Computed values

With r2SCAN meta-GGA, we obtain for Pb2SbAuTe5 (#156) an electronic DOS in a window of about ±0.2 eV centered on the Fermi energy of 0.611 states/eV per atom.
With rVV10, we obtain for SnSbF (#187) an electronic DOS in a window of about ±0.2 eV centered on the Fermi energy of 0.472 states/eV per atom and an avg. Fermi velocity vF of 7.020 10⁵ m/s.